Calculated properties

PtPd2Au in P4/mmm, tetragonal by PBEsol+SOC → density of states within about 0.2 eV of the Fermi level 1.179 states/eV per atom, mean Fermi velocity 3.179 10⁵ m/s
ZrMoCo4 in F-43m, cubic by r2SCAN (remark: doubtful: a missing or small moment may come from starting with too little spin, or none) → formation energy 0.1 eV/atom
Na2LiTaS4 in P-42m, tetragonal by optB86b-vdW → volume 35 Å³/atom
MoTa2NbC4 in Pmmm, orthorhombic by PBEsol → density 11.55 g/cm³, mean distance to the nearest neighbour 2.201 Å, lattice constant a 3.119 Å, lattice constant b 4.423 Å, lattice constant c 6.242 Å, mean distance from the Mo site to its 6 nearest neighbours 2.202 Å
D019 YAl3 by PBEsol → phonon-limited resistivity at 300 K 18 μΩ cm
ordered PdGe0.5Si0.5 in P4mm, tetragonal by WC → density of states within about 0.2 eV of the Fermi level 0.254 states/eV per atom
NiW3B4 in Cm, monoclinic, [100]–[010] shear strain: +3.6% by r2SCAN+rVV10 → density of states within about 0.2 eV of the Fermi level 0.343 states/eV per atom, energy relative to the unstrained cell 7.949 meV/atom, shear stress 7.159 GPa
AcSCl in F-43m, cubic, (111) in-plane biaxial strain of +1% by r2SCAN → theoretical band gap 4.1 eV
Sr2AuCu in Amm2, orthorhombic by LAK → density of states within about 0.2 eV of the Fermi level 0.552 states/eV per atom, mean Fermi velocity 5.149 10⁵ m/s
ordered MoSi0.5Ge0.5 in P2/m, monoclinic by PET-OMAD-S (machine-learned potential) → bulk modulus 186 GPa
TiNiAgAl in F-43m, cubic, at 8 GPa by PBEsol → theoretical band gap 0.0 eV
Mg2HgZnTe2Se2 in Pmm2, orthorhombic by r2SCAN+D3(BJ) (remark: doubtful: it includes the strain energy of another functional's geometry) → formation energy -0.8 eV/atom
AgSn2Bi3 in Cc by r2SCAN+rVV10 → density of states within about 0.4 eV of the Fermi level 0.182 states/eV per atom
Pb4Ge3Sn in P3m1 by PBEsol (remark: without LO-TO splitting) → highest zone-center phonon frequency 204 cm-1
Ta3WSi2 in Fmm2, orthorhombic by PBEsol → electron-phonon coupling constant λ 0.605, electrons' mean free path at 300 K 3.011 nm
Li2ZnI4 in Cmmm, orthorhombic by r2SCAN → static dielectric constant 16